First-principles data

| crystal | symmetry | theory | result |
|---|---|---|---|
| Er4PSb3 | Cmmm | GGA-PBEsol | calculated E_g 0.00 eV |
| Nb4VCrC2N4 | Cm | PET-OMat-S (machine-learned potential) | ΔH_f -0.69 eV atom⁻¹ |
| Pb3ZnS2Te2 | R3m | LDA | m_e* 0.54 m₀ |
| Hf2ZrSe4Te2 | P3m1 | rVV10+SOC | electronic density of states near the Fermi level (within about 0.2 eV) 0.234 states/eV per atom |